Calculated properties

## KLaP2S6 in No. 14, at 600 K
DFT (r2SCAN) results
κL along a in a single 100 nm grain: 0.34 W/(m·K)
intragranular κ_lat along the b axis (grain size 100 nm): 0.65 W/(m·K)
intragrain lattice thermal conductivity along c for a grain size of 100 nm: 0.80 W/(m·K)

## Ge3AsP2 in No. 12, at 300 K
r2SCAN+rVV10 results
κL along a in a single 100 nm grain: 2.7 W/(m·K)
intragranular κ_lat along the b axis (grain size 100 nm): 18 W/(m·K)
intragrain lattice thermal conductivity along c for a grain size of 100 nm: 3.9 W/(m·K)

## YScS3 in No. 62, at 600 K
DFT (r2SCAN) results
κL along a in a single 100 nm grain: 0.76 W/(m·K)
intragranular κ_lat along the b axis (grain size 100 nm): 1.9 W/(m·K)
intragrain lattice thermal conductivity along c for a grain size of 100 nm: 0.98 W/(m·K)

## BaCo3(P2O7)2 in P21/c, at 600 K
r2SCAN+U results
κL along a in a single 100 nm grain: 1.5 W/(m·K)
intragranular κ_lat along the b axis (grain size 100 nm): 1.2 W/(m·K)
intragrain lattice thermal conductivity along c for a grain size of 100 nm: 1.5 W/(m·K)

## BaV2(P2O7)2 in No. 2, at 300 K
r2SCAN+U results
κL along a in a single 100 nm grain: 2.7 W/(m·K)
intragranular κ_lat along the b axis (grain size 100 nm): 2.5 W/(m·K)
intragrain lattice thermal conductivity along c for a grain size of 100 nm: 2.4 W/(m·K)

## TlBa3US6 in No. 167, at 300 K
r2SCAN+rVV10 results
κL along a in a single 100 nm grain: 0.81 W/(m·K)
intragranular κ_lat along the b axis (grain size 100 nm): 0.81 W/(m·K)
intragrain lattice thermal conductivity along c for a grain size of 100 nm: 0.92 W/(m·K)

## Cr2P4O13 in No. 14, at 300 K
r2SCAN+U results
κL along a in a single 100 nm grain: 2.1 W/(m·K)
intragranular κ_lat along the b axis (grain size 100 nm): 2.6 W/(m·K)
intragrain lattice thermal conductivity along c for a grain size of 100 nm: 2.2 W/(m·K)

## Cu6TaNbTe8 in No. 115, at 300 K
r2SCAN+rVV10 results
κL along a in a single 100 nm grain: 2.5 W/(m·K)
intragranular κ_lat along the b axis (grain size 100 nm): 2.5 W/(m·K)
intragrain lattice thermal conductivity along c for a grain size of 100 nm: 2.6 W/(m·K)

## La3SbO3 in C2/m, at 300 K
DFT (r2SCAN) results
κL along a in a single 100 nm grain: 1.4 W/(m·K)
intragranular κ_lat along the b axis (grain size 100 nm): 2.8 W/(m·K)
intragrain lattice thermal conductivity along c for a grain size of 100 nm: 1.3 W/(m·K)

## Ba3Fe2RhO9 in P63mc, at 600 K
r2SCAN+U results
κL along a in a single 100 nm grain: 1.6 W/(m·K)
intragranular κ_lat along the b axis (grain size 100 nm): 1.6 W/(m·K)
intragrain lattice thermal conductivity along c for a grain size of 100 nm: 1.4 W/(m·K)

## CaZrO3 in No. 161, at 300 K
DFT (r2SCAN) results
κL along a in a single 100 nm grain: 5.7 W/(m·K)
intragranular κ_lat along the b axis (grain size 100 nm): 5.7 W/(m·K)
intragrain lattice thermal conductivity along c for a grain size of 100 nm: 5.4 W/(m·K)

## Gd2Si2O7 in No. 2, at 300 K
DFT (r2SCAN) results
κL along a in a single 100 nm grain: 1.6 W/(m·K)
intragranular κ_lat along the b axis (grain size 100 nm): 1.7 W/(m·K)
intragrain lattice thermal conductivity along c for a grain size of 100 nm: 1.3 W/(m·K)